Formula  Space group  Theory  Result  observed
AgGaTe3Zn  C2221, no. 20  a calculation of effective masses (r²SCAN on HSE06's structure, without spin-orbit coupling)  electron mass in the lightest direction 0.10 mₑ; electron mass in the heaviest direction 0.11 mₑ; density-of-states mass of the electrons 0.09 mₑ; electrons' distance to the next band at their edge 0.93 eV; electrons' least distance to the next band, among the states near their edge 0.85 eV; distance from the electrons' edge to the other spin's 0.00 eV  -
2H-gallium(III) phosphide  -  r2SCAN meta-GGA  electron mass in the lightest direction 0.27 mₑ; electron mass in the heaviest direction 0.39 mₑ; electrons' distance to the next band at their edge 0.64 eV; electrons' least distance to the next band, among the states near their edge 0.27 eV; distance from the electrons' edge to the other spin's 0.00 eV; hole mass in the lightest direction 0.53 mₑ  GaP (F-43m): electron mass 0.25 m_e (n-type, cyclotron mass, B along [100], pulsed-field cyclotron resonance), hole mass 0.6 m_e (weighted average)